PBEsol on HSE06 geometries run on rutile TiO2 (P42/mnm), Pd on Ti's site, charge -2, spin 1, about D2h symmetry, nucleus: Ti with 6 O at 1.86 to 2.00 Å, 3.57 Å from the atom with the most spin, mean of 4 alike (remark: not checked against measurements) finished: quadrupole coupling eQVzz/h of ⁴⁷Ti = -26.1 MHz